Task: estimate the r2SCAN shifted to the HSE06 gap result for Lu₂W₃O₁₂ [C2/c].
Answer: refractive index at long wavelengths 2.06, electronic permittivity 4.26, refractive index at 589 nm 2.11, birefringence at long wavelengths 0.072, birefringence at 589 nm 0.077 and Abbe number 34

Q: What does r2SCAN meta-GGA give for ordered PdIn₀.₂₅Ga₀.₇₅ [R3]?
A: The interband ε2 (3 eV) is 14 and the interband ε2 (5 eV) is 6.5.

Task: estimate the r2SCAN+U result for CaNi₂O₃(O₂) [Pmmn].
Answer: mean Bader charge (Ca) 1.63 e, mean Bader charge (Ni) 1.45 e and mean Bader charge (O) -0.90 e

Q: What does r2SCAN meta-GGA give for TaV₅Mn₆ [Cmmm]?
A: The nearest neighbours (V–Mn) is 2.56 Å and the nearest neighbours (Ta–Mn) is 2.61 Å.

Q: What does r2SCAN meta-GGA give for TaMnRuRh [F-43m]?
A: The magnetisation is 0.96 T and the spin polarisation at Fermi level is -13 %.

Task: estimate the r2SCAN meta-GGA result for Cu₂O [Cmcm].
Answer: electrons per atom (filled shells, Cu 3d) 9.6, band centre from the valence band top (filled shells, Cu 3d) -2.31 eV, electrons per atom (filled shells, O 2p) 5.2 and band centre from the valence band top (filled shells, O 2p) -5.90 eV

Task: estimate the r2SCAN meta-GGA result for Ca₃Ni₇Zn₂ [R3̄m].
Answer: mean Bader charge (Ca) 1.29 e, mean Bader charge (Ni) -0.55 e and mean Bader charge (Zn) -0.02 e

Task: estimate the HSE06 hybrid DFT result for La₂YScO₆ [P2₁/c].
Answer: calculated least direct gap 6.15 eV and calculated band gap with spin-orbit coupling 6.11 eV

Q: What does r2SCAN + SOC give for FrAgAu₂S₂ [C2/m]?
A: The r2SCAN gap with the coupling is 1.74 eV.

Q: What does r2SCAN+rVV10 give for HfZrCCl₂ [P3m1]?
A: The states at Fermi level with spin-orbit coupling is 0.25 per eV per atom and the cohesive energy with spin-orbit coupling is 6.26 eV/atom.

Q: What does r2SCAN meta-GGA give for SmCdB₅O₁₀ [P2₁/c]?
A: The nearest neighbours (B–O) is 1.35 Å, the nearest neighbours (Cd–O) is 2.21 Å and the nearest neighbours (Sm–O) is 2.37 Å.

Q: What does HSE06 hybrid DFT give for Ba2InSnO6 [Fm-3m]?
A: The sizes of the largest moments within atomic spheres (O) is 0.18 μB.